DFT results

Within ωB97X-D3(BJ), the transition state of the gas-phase silylation Cu(acac)2 + SiH4 → Cu(SiH3)(acac) + Hacac (doublet path; Hacac: acetylacetone (enol), acac: acetylacetonate) is found to have a breaking Cu–O bond length of 1.94 angstrom, a breaking-bond Cu-O MBO of 0.58, a breaking H–Si bond length of 1.81 angstrom, a breaking-bond H-Si MBO of 0.37, a Cu-Si distance (forming bond) of 2.47 angstrom and a MBO of the forming Cu–Si bond of 0.59.
gaseous Cu(acac) (name: (acetylacetonato)copper) was studied in ωB97X-D3(BJ), where its distance from central Cu to ligand O equals 1.914 angstrom and its θ(O–Cu–O) equals 112 deg.
Within ωB97X-D3(BJ), gaseous Cu(OiPr) (name: isopropoxocopper) is found to have a Cu–O distance of 1.802 angstrom.
the gas-phase silylation Cu(dmap)2 + SiH4 → Cu(SiH3)(dmap) + Hdmap (Hdmap: 1-dimethylamino-2-propanol, dmap: 1-dimethylamino-2-propoxide) was studied in ωB97X-D3(BJ), where its internuclear separation of the reacting Cu–O bond in the first reactant equals 1.88 angstrom, its Cu–O Mayer bond order in the first reactant (reacting bond) equals 1.17, its Cu Hirshfeld charge (first reactant) equals 0.57 e, its internuclear distance of the reacting H–Si bond in the second reactant equals 1.48 angstrom and its Mayer bond order (MBO) of the reactive H–Si bond in the second reactant equals 0.96.
Within ωB97X-D3(BJ), the transition state of the gas-phase silylation Cu(acac)2 + Si2H6 → Cu(SiH3)(acac) + SiH3OC(CH3)(CHC(CH3)(O)) (doublet path; acac: acetylacetonate) is found to have a breaking Cu–O bond length of 2.06 angstrom, a breaking-bond Cu-O MBO of 0.57, a length of the Si-Si bond being cleaved of 2.55 angstrom, a Mayer bond order of the breaking Si-Si bond of 0.56, a Cu-Si distance (forming bond) of 2.47 angstrom and a MBO of the forming Cu–Si bond of 0.51.
Within ωB97X-D3(BJ), gaseous Cu(OH)2⁺ (triplet, cation of: dihydroxocopper) is found to have a distance from central Cu to ligand O of 1.789 angstrom and a θ(O–Cu–O) of 178 deg.
gaseous Cu(hfac)(PMe3) (hfac: hexafluoroacetylacetonato) was studied in PBE0-D3(BJ), where its interatomic distance between the central copper atom and the oxygen atom of the ligand equals 1.982 angstrom, its interatomic distance between the central copper atom and the phosphorus atom of the ligand equals 2.133 angstrom, its IAO atomic charge at the Cu center equals 0.61 e and its net Bader charge on the Cu center equals 0.54 e.
the gas-phase ligand exchange Cu(acac)2 + SiH2Cl2 → CuH(acac) + SiHCl2OC(CH3)(CHC(CH3)(O)) (acac: acetylacetonate) was studied in ωB97X-D3(BJ), where its internuclear separation of the reacting Cu–O bond in the first reactant equals 1.92 angstrom, its Cu–O Mayer bond order in the first reactant (reacting bond) equals 1.16, its Cu Hirshfeld charge (first reactant) equals 0.65 e, its internuclear distance of the reacting Si–H bond in the second reactant equals 1.47 angstrom, its Mayer bond order (MBO) of the reactive Si–H bond in the second reactant equals 0.94 and its Hirshfeld (stockholder) charge of silicon in the second reactant equals 0.35 e.
gaseous Cu(OtBu)⁻ (doublet, anion of: (tert-butoxo)copper) was studied in ωB97X-D3(BJ), where its Cu–O distance equals 1.895 angstrom.
Within PBE0-D3(BJ), gaseous Cu(OEt) is found to have an interatomic distance between the central copper atom and the oxygen atom of the ligand of 1.771 angstrom, an IAO atomic charge at the Cu center of 0.59 e and a net Bader charge on the Cu center of 0.56 e.
gaseous Cu(acac)2 (name: bis(acetylacetonato)copper) was studied in ωB97X-D3(BJ), where its distance from central Cu to ligand O equals 1.924 angstrom, its smallest O–Cu–O valence angle equals 87 deg and its ∠(O–Cu–O)_max equals 180 deg.
the gas-phase protolysis Cu(acac)2 + HI → Cu(acac)I + Hacac (Hacac: acetylacetone (enol), acac: acetylacetonate) was studied in ωB97X-D3(BJ), where its internuclear separation of the reacting Cu–O bond in the first reactant equals 1.92 angstrom, its Cu–O Mayer bond order in the first reactant (reacting bond) equals 1.16, its Cu Hirshfeld charge (first reactant) equals 0.65 e, its internuclear distance of the reacting H–I bond in the second reactant equals 1.61 angstrom and its Mayer bond order (MBO) of the reactive H–I bond in the second reactant equals 0.99.
gaseous Cu(OH)(Me-amd)⁺ (triplet, cation of: (N,N'-dimethylacetamidinato)(hydroxo)copper) was studied in ωB97X-D3(BJ) (remark: a ground state's spin is unsure), where its Cu–O distance equals 1.742 angstrom, its distance from central Cu to ligand N equals 2.015 angstrom, its θ(N–Cu–N) equals 64 deg, its θ_min(N–Cu–O) equals 147 deg and its maximum N-Cu-O angle equals 148 deg.
Within ωB97X-D3(BJ), gaseous Cu(OMe)2 (name: dimethoxocopper) is found to have a distance from central Cu to ligand O of 1.740 angstrom and a θ(O–Cu–O) of 180 deg.
Within ωB97X-D3(BJ), the product complex of the gas-phase protolysis Cu(hfac)(vtms) + HCl → Cu(vtms)Cl + Hhfac (singlet; Hhfac: hexafluoroacetylacetone (enol), hfac: hexafluoroacetylacetonate, vtms: vinyltrimethylsilane, SiC5H12) is found to have a scissile Cu–O bond distance of 2.14 angstrom, a Mayer bond order for the copper–oxygen bond that undergoes cleavage in the reaction of 0.21, a scissile H–Cl bond distance of 2.05 angstrom, a Mayer bond order for the hydrogen–chlorine bond that undergoes cleavage in the reaction of 0.19, a r(Cu–Cl) for the bond made in the reaction of 2.19 angstrom and a Cu-Cl MBO (bond formed on reaction) of 0.70.
the gas-phase silylation Cu(P(CH3)3)(acac) + SiH4 → Cu(P(CH3)3)(SiH3) + Hacac (Hacac: acetylacetone (enol), acac: acetylacetonate) was studied in ωB97X-D3(BJ), where its internuclear separation of the reacting Cu–O bond in the first reactant equals 1.99 angstrom, its Cu–O Mayer bond order in the first reactant (reacting bond) equals 0.83, its Cu Hirshfeld charge (first reactant) equals 0.29 e, its internuclear distance of the reacting H–Si bond in the second reactant equals 1.48 angstrom and its Mayer bond order (MBO) of the reactive H–Si bond in the second reactant equals 0.96.